GGA-PBEsol gives the V_Hf^{0} defect (11-fold site) in Hf2Ge (#189) (27-atom supercell, Ge-rich conditions) an energy of formation of 2.72 eV.